First-principles data

Task: estimate the CCSD(T)//ωB97X-D3(BJ) result for gaseous VBr4 (name: vanadium tetrabromide) (remark: not checked against measurements; a large triples correction).
Answer: vertical ionization energy 8.37 eV, adiabatic IP 8.39 eV, EA_v 3.44 eV, adiabatic electron affinity (AEA) 3.86 eV and vertical detachment energy (VDE) of the anion 4.12 eV

Q: What does ωB97M-V//ωB97X-D3(BJ) give for the dissociation of gaseous ZnH(CF3)⁻ into ZnH and CF3⁻ (remark: not checked against measurements)?
A: The fragmentation energy at 0 K is 1.68 eV.

Q: What does ωB97M-V//ωB97X-D3(BJ) give for the gas-phase dissociative ionization e⁻ + Ni(CO)3(NMe3) → Ni(CO)2(NMe3)⁺ + CO + 2 e⁻ (remark: not checked against measurements; far from the other functionals; the double hybrid and the other functionals disagree)?
A: The thermochemical threshold at 0 K is 7.15 eV.

Q: What does r2SCAN+rVV10 with PBEsol's Born charges and ε∞ give for rutile-type TiO2 incorporating 1 Be on the Ti sublattice and 1 Be in the interstices per 8 formula units (most stable configuration found, fully relaxed cell, P1 symmetry, parent rutile axes a ≤ b, monodomain response at 0 K and fixed strain) (remark: this method missed its lab check; the rutile cell is partly reconstructed; the cell is polar, so this may be a frozen ferroelectric's response; undoped rutile TiO2 comes out much too soft)?
A: The smallest principal static dielectric constant ε_s,min is 61.8, the second-largest principal static dielectric constant is 70.8 and the largest principal static dielectric constant is 281.